When a (11-20) slab of rhombohedral ordered InP0.6As0.4 (R-3m) (7.8 Å thick film) is calculated with r²SCAN+D4 (remark: doubtful), the electronic DOS in a window of about ±0.2 eV centered on the Fermi energy is 0.307 states/eV per atom.
When a neutral Sb-on-Ag antisite in Cs3KAg2Sb2 (Pm) (32-atom cell, from the pure elements) is calculated with PET-OMat-S (machine-learned potential), the E_f is 0.4 eV.
We ran HSE06+D3 on a two-dimensional structure of monoclinic ScBi2SbSe6 (Cm) (number of layers: 2) and found that its calculated VBM–CBM gap is 1.0 eV.
We ran mBEEF on Zr at the Ta position (site 2 of 2) in rhombohedral Ta2WMoO11 (R3m) (1 out of 4) and found that its net magnetic moment of the simulation cell (spin only) is 1 Bohr magnetons and its maximum atom-resolved spin moment is 0.257 Bohr magnetons.
When Ni substituting for Si in Fe3Si (Fm-3m) (1 in 8) is calculated with r2SCAN, the electronic DOS in a window of about ±0.4 eV centered on the Fermi energy is 0.775 states/eV per atom, the near-EF spin polarization is -47.98 %, the net magnetic moment of the simulation cell (spin only) is 55.86 Bohr magnetons and the maximum atom-resolved spin moment is 2.646 Bohr magnetons.
When Re at the Pd position in cubic PdSe2 (1 out of 8) is calculated with LDA, the electronic DOS in a window of about ±0.4 eV centered on the Fermi energy is 0.554 states/eV per atom.
When a (1 1 0) slab of tetragonal Y4HfN5 (I4/m) (5.3 Å thick film) is calculated with PBEsol, the work function φ is 2.3 eV.
We ran TM on a (1 0 1) slab of α-TeO2 (P41212) (8.1 Å thick film) and found that its electron affinity (EA) is 3.6 eV.
When Si at the As position (site 1 of 5) in monoclinic In7AlAs5Sb3 (Pm) (1 out of 10) is calculated with MACE-MPA-0+D3(BJ) (machine-learned potential), the energy of substitution is 1.0 eV.
We ran SevenNet-l3i5 (machine-learned potential) on V2CS (R-3m) and found that its formation energy from the elements is -0.7 eV atom⁻¹.
We ran BEEF-vdW on Ta substituting for W in Al2WO6 (P42/mnm) (1 in 4) (remark: doubtful: it includes the strain energy of another functional's geometry) and found that its energy of substitution is -0.9 eV.
We ran r²SCAN+rVV10 on a neutral vacancy on the Sc sublattice (11-fold site) in monoclinic Sc4N2Se3 (C2/m) (27 atoms per supercell) and found that its maximum atom-resolved spin moment is 0.656 Bohr magnetons.
We ran PBEsol on a (1 1 0) slab of tetragonal FeCo2Pt3Ni2 (P4mm) (7.6 Å thick film) and found that its electronic DOS in a window of about ±0.2 eV centered on the Fermi energy is 1.304 states/eV per atom, its near-EF spin polarization is -55.96 % and its maximum atom-resolved spin moment is 3.016 Bohr magnetons.
We ran optB88-vdW on a (0 0 1) slab of tetragonal FeSi2 (P4/mmm) (20.4 Å thick film) (remark: doubtful: it includes the strain energy of another functional's geometry) and found that its γ_surf is 2.1 J m⁻².
When orthorhombic Pt5Zn6 (Immm) is calculated with HSE06, the electronic DOS in a window of about ±0.4 eV centered on the Fermi energy is 0.182 states/eV per atom.
When tetragonal LaCuOTe (P4/nmm) is calculated with GW (G₀W₀@PBEsol), the calculated max. energy gap near EF is 2.356 eV and the calculated energy gap between occupied and unoccupied states is 2.356 eV. When it is measured, the band gap is 2.4 eV (indirect).
We ran r2SCAN on Zr3TiTa2Ge4 (Amm2) and found that its transverse elastic wave velocity in the polycrystal is 3.288 km/s and its Debye characteristic temperature from elastic data is 415.6 K.
We ran PET-OMAD-S (machine-learned potential) on rhombohedral Sc2In2Al3N7 (R-3m) and found that its arithmetic mean of the Voigt and Reuss shear moduli is 127.6 GPa, its Hill Young's modulus EH is 320.3 GPa, its C11 is 413.7 GPa, its C12 is 146.0 GPa, its C13 is 95.37 GPa and its C33 is 460.6 GPa.
We ran HSE06 on a slab cut parallel to the (0001) plane of Y4Ru2Ag (thickness: approx. 8 Å, indexing: ordered cell, substitution: Gd for outermost Y) and found that its calculated VBM–CBM gap is 0.0 eV.
We ran PBEsol on rhombohedral Zr3TiNb3N8 (R-3m) and found that its electronic DOS in a window of about ±0.4 eV centered on the Fermi energy is 0.361 states/eV per atom.
When a sheet of CdMn2Br6 (P-31m) (2 layers) is calculated with r²SCAN+rVV10, the electron affinity (EA) is 3.8 eV.
We ran PBEsol on P at the S position (site 2 of 3) in trigonal In6TeS3Se2 (P3m1) (1 out of 9) (remark: doubtful: it includes the strain energy of another functional's geometry) and found that its energy of substitution is 1.5 eV.
We ran PBEsol on orthorhombic Sc5Rh6Ga (Immm) and found that its volume per atom is 16 Å^3/atom.
We ran r²SCAN+D3(BJ) on a sheet of TiPtSe4 (C2/m) (2 layers) and found that its energy of cleavage is 0.5 J m⁻².
When the (100) surface of Sr2Ga3 (Fdd2) (7.8 Å film) is calculated with SG4 (remark: doubtful: it includes the strain energy of another functional's geometry), the γ_surf is 0.8 J m⁻².
When a neutral vacancy on the Mg sublattice (site 2 of 2) in rhombohedral Mg2HfSnO6 (R3) (40-site supercell, all Δμ = 0 relative to the elemental phases) is calculated with PBEsol, the E_f is 8.7 eV.
When a neutral vacancy on the Hf sublattice in tetragonal ordered Hf0.25Zr0.75O2 (I-42m) (48 atoms per supercell) is calculated with HLE16, the calculated max. energy gap near EF is 2.577 eV and the calculated energy gap between occupied and unoccupied states is 0.928 eV.
When Sc3Hf4Zr4 (Immm) is calculated with r²SCAN+SOC, the calculated VBM–CBM gap is 0.0 eV.
When a (1 0 1) slab of tetragonal CrFe5Al4 (P4/mmm) (11.0 Å thick film) is calculated with PBEsol (remark: doubtful), the γ_surf is 2.8 J m⁻².
When SrNiO3 (R-3m) is calculated with PBEsol, the volume per atom is 11 Å^3/atom.
We ran r²SCAN+SOC on a (1 0 0) slab of orthorhombic In3SbTe2 (Immm) (6.5 Å thick film) and found that its electronic DOS in a window of about ±0.2 eV centered on the Fermi energy is 0.507 states/eV per atom.
We ran HSEsol on a (1 1 0) slab of cubic ZrAu2Al (Fm-3m) (4.6 Å thick film) and found that its work function φ is 4.3 eV.